Compound & Symmetry & System & Functional & Remark & Substitution energy [eV] \\
\hline
Ba5V5O14 & P-3m1 & N substituting for O (2-fold site), 1 in 14 & LDA & doubtful: it includes the strain energy of another functional's geometry & 2.65 \\
Sr2AuIn3 & Cm & Cd substituting for In (site 3 of 3), 1 in 12 & r2SCAN & - & 0.32 \\
Ba3O5Si & I4/mcm & Rh-for-Si substitution (Rh(Si)), 1 out of 4 & HSE06 & doubtful: it includes the strain energy of another functional's geometry & 9.18 \\
AlCsTe2 & C2 & Sb-for-Te substitution (Sb(Te)) (4-fold site), 1 out of 16 & HSE06 & doubtful: it includes the strain energy of another functional's geometry & 1.96 \\
orthorhombic Cd2O4Sn & - & Si-for-O substitution (Si(O)) (5-fold site), 1 out of 16 & r2SCAN+D3(BJ) & - & 7.32 \\
Ga4Ir3PtSr2 & P-4m2 & Li-for-Ga substitution (Li(Ga)) (site 1 of 3), 1 out of 16 & MACE-MPA-0 (machine-learned potential) & - & 0.95 \\
double perovskite GeLa2MgO6 & - & Hf-for-La substitution (Hf(La)), 1 out of 8 & r2SCAN & - & 4.24 \\
tetragonal Cs4RbCuO2Se & #123 & potassium on the rubidium site, on 1 of 4 sublattice sites & r2SCAN & - & 0.02 \\
Ga7AlP3As5 & Cm & S substituting for P (site 3 of 3), 1 in 6 & r2SCAN & doubtful & 0.58 \\
orthorhombic antiperovskite OSiSr3 & - & As-for-Si substitution (As(Si)), 1 out of 8 & PET-OMat-S (machine-learned potential) & - & -1.48 \\
Zr5Al3N & P63/mcm & S substituting for N, 1 in 4 & LDA & doubtful: it includes the strain energy of another functional's geometry & 0.97 \\
V8Zn & I4/mmm & Mo-for-vanadium substitution (Mo(V)) (next to 12 V and 2 Zn), 1 out of 24 & LDA & doubtful: it includes the strain energy of another functional's geometry & -0.02 \\
GaB5P6 & P1 & Ge substituting for B (site 3 of 5), 1 in 10 & LDA & doubtful: it includes the strain energy of another functional's geometry & 2.10 \\
Bi2FeHf3Zr3 & P31m & Ti-for-Zr substitution (Ti(Zr)), 1 out of 9 & r2SCAN+SOC & doubtful: it includes the strain energy of another functional's geometry & 0.35 \\
Sn4S3Se5 & P3m1 & P substituting for Se (site 2 of 5), 1 in 15 & SevenNet-l3i5+D3(BJ) (machine-learned potential) & - & 1.32 \\
LaMg2N4Nb & Pmn2_1 & Pr-for-La substitution (Pr(La)), 1 out of 4 & r2SCAN & - & -0.27 \\
TiSnS3Se & Imm2 & As substituting for Se, 1 in 6 & PBEsol & - & 0.98 \\
Hf3ZrSe3Te5 & P3m1 & I substituting for Te (site 1 of 5), 1 in 20 & r2SCAN+D3(BJ) & - & -0.34 \\
ClI2Rh & - & Te-for-I substitution (Te(I)) in a sheet, 1 out of 16 & r2SCAN+D3(BJ) & doubtful: it includes the strain energy of another functional's geometry & 0.84 \\
BaZrO3 & I4/mcm & Ir substituting for Zr, 1 in 6 & HSE06 & doubtful: it includes the strain energy of another functional's geometry & 9.10 \\
NaLaFeWO6 & P21 & Lu substituting for La, 1 in 4 & r2SCAN & - & 0.41 \\
GaGeMn6 & P-6m2 & Fe-for-Mn substitution (Fe(Mn)) (site 2 of 2), 1 out of 18 & HSE06 & doubtful: it includes the strain energy of another functional's geometry & -2.20 \\
SrZrO3 & Pnma & Ta substituting for Zr, 1 in 8 & MACE-MPA-0 (machine-learned potential) & - & 1.09 \\
Ag2MgSe4Sn & I-4 & Pb-for-Ag substitution (Pb(Ag)) (site 2 of 2), 1 out of 8 & optB86b-vdW & doubtful: it includes the strain energy of another functional's geometry & 0.24 \\
Ba2FeO6Ru & Fm-3m & Mn-for-Fe substitution (Mn(Fe)), 1 out of 4 & PBEsol & not the ground state & -1.09 \\
BaPt4B4 & I4/m & Al substituting for B, 1 in 12 & PET-OMat-S (machine-learned potential) & - & -0.57 \\
auricupride (AuCu3) & - & Co-for-Au substitution (Co(Au)), 1 out of 8 & PET-OMat-S (machine-learned potential) & - & 0.94 \\
ε-OTi & - & Pt-for-Ti substitution (Pt(Ti)) (6-fold site), 1 out of 18 & MS1 & doubtful: it includes the strain energy of another functional's geometry & 6.69 \\
Al4InP3Sb2 & Cm & C-for-P substitution (C(P)) (site 3 of 3), 1 out of 9 & SCAN & doubtful: it includes the strain energy of another functional's geometry & 2.16 \\
Ba2SnTe3 & P-1 & P-for-Te substitution (P(Te)) (5-fold site), 1 out of 18 & PBEsol & - & 1.91 \\
FeNb3Zr2 & R-3m & Mo-for-Fe substitution (Mo(Fe)), 1 out of 4 & PET-OMat-S (machine-learned potential) & - & 0.05 \\
MgAl2O4 & I41/amd & W substituting for Mg, 1 in 4 & AM05 & doubtful: it includes the strain energy of another functional's geometry & 9.50 \\